{"formula": "tetragonal TiVSi", "sg": "P4/nmm", "xc": "HISS", "remark": "doubtful: the cell is unstable against strain in DFT", "C11 [GPa]": 206.2, "C12 [GPa]": 227.8, "C13 [GPa]": 95.24, "C33 [GPa]": 412.3, "C44 [GPa]": 117.5}